Co2NiAl5 (R-3m), at 1.5 GPa
functional: GGA-PBEsol
near-Fermi-level density of states (DOS, window half-width ≈ 0.2 eV): 0.827 states/eV per atom
spin polarisation near the Fermi level: -48.06 %
largest atomic spin magnetic moment: 1.245 μ_B

Ruddlesden–Popper Li2SrNb2O7 (I4/mmm, No. 139)
functional: SCAN
hole effective mass (harmonic mean over directions): 1.669 m₀